{"formula": "CsYSeS", "sg": "P6₃mc", "xc": "HSE06 hybrid DFT", "computed band gap Eg [eV]": 2.81}
{"formula": "Nb₂ZnIn intermetallic", "sg": "P4/mmm", "xc": "r2SCAN meta-GGA", "Nb–Nb nearest-neighbor distance [Å]": 2.83, "nearest-neighbour Zn–In distance [Å]": 2.83}